Within GGA-PBEsol, MgY4Se7 in Cm is found to have a harmonic average of the effective mass of holes over crystal directions of 0.501 m_e, an arithmetic mean of the Voigt and Reuss shear moduli of 33.15 GPa, an E_Hill of 85.19 GPa, a ν_VRH of 0.285 and a polycrystalline longitudinal sound velocity of 4.556 km s⁻¹.

Within r2SCAN meta-GGA, Ba3SrHf2Se8 in C2 is found to have a mean atomic volume of 33.9 Å3/atom.

CaGa2Se2Te2 in Cccm was studied in GGA-PBEsol (remark: doubtful: two programs disagree under PBEsol), where its harmonic average of the effective mass of holes over crystal directions equals 0.501 m_e.

Within r2SCAN+SOC, Ni3Zn in P4/mmm is found to have a magnetization M of 0.39 μ_B/atom.